La3Ir9Pb2B4 (space group C2/m) (no spin) was studied in DFT (r2SCAN), where its E_form equals -0.6 eV atom⁻¹.
Within DFT (r2SCAN), K3VO4 (space group I-42m) is found to have an E_form of -2.3 eV atom⁻¹.
Sc6Ni16Ge7 (space group Fm-3m) was studied in DFT (r2SCAN), where its E_form equals -0.6 eV atom⁻¹.
Within DFT (r2SCAN), LiCeMgHg (space group F-43m) is found to have an E_form of -0.3 eV atom⁻¹.
Within r²SCAN+rVV10, Tl2PbO2 (space group Pnma) is found to have an E_form of -0.8 eV atom⁻¹.
LiNi2N (space group P4/mmm) was studied in DFT (r2SCAN), where its E_form equals -0.1 eV atom⁻¹.
Sc3NiSi6 (space group Amm2) was studied in DFT (r2SCAN), where its E_form equals -0.6 eV atom⁻¹.
Cs2RbCoF6 (space group Fm-3m) was studied in r²SCAN+U, where its E_form equals -2.8 eV atom⁻¹.
Hg2SnSe4 (space group I-4) was studied in HSEsol, where its E_form equals -0.4 eV atom⁻¹.
IrB2 (space group Fm-3m) was studied in DFT (r2SCAN), where its E_form equals 0.5 eV atom⁻¹.
scheelite-type LuAsO4 was studied in DFT (r2SCAN), where its E_form equals -2.6 eV atom⁻¹.
Within r²SCAN+rVV10, NbW3S8 (space group Pmm2) is found to have an E_form of -1.0 eV atom⁻¹.
RbRuBrF5 (space group P21/m) was studied in r²SCAN+rVV10, where its E_form equals -2.1 eV atom⁻¹.
Mn2CrGa (space group Fm-3m) was studied in DFT (PBEsol), where its E_form equals 0.0 eV atom⁻¹.
ThPtC6 (space group P6/mmm) was studied in r²SCAN+rVV10, where its E_form equals -0.2 eV atom⁻¹.
Mg3SbAs (space group C2/m) was studied in r²SCAN+rVV10, where its E_form equals -0.6 eV atom⁻¹.
Within DFT (r2SCAN), Ga5Al4As5Te6 (space group C2) is found to have an E_form of -0.5 eV atom⁻¹.
Within DFT (r2SCAN), Na2CaHg3Bi3 (space group P63/mcm) is found to have an E_form of -0.3 eV atom⁻¹.
Within r²SCAN+rVV10, KMo2O4 (space group P-1) is found to have an E_form of -2.1 eV atom⁻¹.
Li2Ti2O5 (space group P2/m) was studied in DFT (r2SCAN), where its E_form equals -3.0 eV atom⁻¹.
V6WRe (space group P4/mmm) was studied in DFT (r2SCAN), where its E_form equals -0.2 eV atom⁻¹.
Within r²SCAN+rVV10, CsYCdSe3 (space group Cmcm) is found to have an E_form of -1.6 eV atom⁻¹.
Within DFT (r2SCAN), Li2PtO3 (space group C2/m) (no spin) is found to have an E_form of -1.4 eV atom⁻¹.
Within DFT (r2SCAN), LiCrSnO4 (space group Imma) is found to have an E_form of -2.2 eV atom⁻¹.
Ni2P (space group P-62m) was studied in DFT (PBE), where its E_form equals -0.5 eV atom⁻¹. Experiment gives it a formation enthalpy of -44 kcal/mol (298 K).
Ba3Rh5In (space group P-3m1) was studied in DFT (r2SCAN), where its E_form equals -0.3 eV atom⁻¹.
Tl2MnF6 (space group P-3m1) was studied in r²SCAN+U, where its E_form equals -2.4 eV atom⁻¹.
Within DFT (r2SCAN), AlF3 (space group R32) is found to have an E_form of -3.8 eV atom⁻¹. Experiment gives AlF3 (R-3c) a formation enthalpy of -1504 kJ/mol (298 K).
Within r²SCAN+U, KAu2CrF6 (space group P-31m) is found to have an E_form of -1.9 eV atom⁻¹.
Ba2NiReO6 (space group Fm-3m) was studied in DFT (r2SCAN), where its E_form equals -2.3 eV atom⁻¹.
Within DFT (r2SCAN), RbPb2Br5 (space group I4/mcm) is found to have an E_form of -1.3 eV atom⁻¹.
CaMgPt (space group Pnma) was studied in DFT (r2SCAN), where its E_form equals -0.9 eV atom⁻¹.